DFT results

formula, symmetry, case, method, remark, principal ¹⁷O hyperfine value (smallest in size) [MHz], principal ¹⁷O hyperfine value (middle in size) [MHz], principal ¹⁷O hyperfine value (largest in size) [MHz], core-polarization part of the isotropic ¹⁷O hyperfine coupling [MHz]
zircon (ZrSiO4), -, "H at an interstitial site paired with La incorporated on the Zr sublattice, charge -1, spin 1/2, about C1 symmetry, nucleus: O with 1 H at 0.99 Å, 1 Si at 1.68 Å, 1 Zr at 2.36 Å and 1 La at 2.57 Å, 2.36 Å from the atom with the most spin", DFT-HSE06, this charge is never the stable one, 4.39, 6.42, 6.70, -0.19
monoclinic HfO2, -, "Y incorporated on the Hf sublattice paired with Nb incorporated on the Hf sublattice, charge -1, spin 1/2, about C1 symmetry, nucleus: O with 3 Hf at 2.10 to 2.28 Å and 1 Nb at 2.22 Å, 2.22 Å from the atom with the most spin", DFT-HSE06, -, 2.90, 4.57, -6.09, 1.21
beta-Ga2O3, C2/m, "Zn incorporated on the Ga sublattice paired with Fe incorporated on the Ga sublattice, charge +1, spin 3/2, on the Ga site with 4 O at a mean 1.84 Å and the Ga site with 6 O at a mean 2.00 Å, about C1 symmetry, nucleus: O with 1 Fe at 1.86 Å and 2 Ga at 1.89 Å, 1.86 Å from the atom with the most spin", DFT-HSE06, the ground state is unsure, 1.80, -5.36, -15.3, 1.13
ordered Hf0.5Zr0.5O2, Pc, "N incorporated on the O sublattice paired with Al incorporated on the Hf sublattice, polar orthorhombic phase, Hf and Zr in alternate (001) planes, charge +3, spin 1/2, on the O site with 2 Hf and 1 Zr at a mean 2.11 Å, about C1 symmetry, nucleus: O with 1 N at 1.34 Å and 2 Zr at 2.22 to 2.32 Å, 1.34 Å from the atom with the most spin", DFT-HSE06, -, 9.11, 11.0, -57.7, 16.3
theta-Al2O3, -, "N incorporated on the O sublattice paired with Mg incorporated on the Al sublattice, charge +1, spin 1/2, on the O site with 3 Al at a mean 1.83 Å and the Al site with 6 O at a mean 1.93 Å, about C1 symmetry, nucleus: O with 3 Al at 1.78 to 2.02 Å and 1 Mg at 2.02 Å, 3.08 Å from the atom with the most spin", DFT-HSE06, -, -0.87, -0.93, -6.62, 1.35
alpha-quartz SiO2, P3221, "Al on Si's site next to Sn on Si's site, charge +1, spin 1, about C1 symmetry, nucleus: O with 1 Si at 1.60 Å and 1 Al at 1.67 Å, 2.74 Å from the atom with the most spin", DFT-HSE06, "HSE06, which gave the structure, may spread the hole too far", 0.00, 5.54, -14.0, 6.96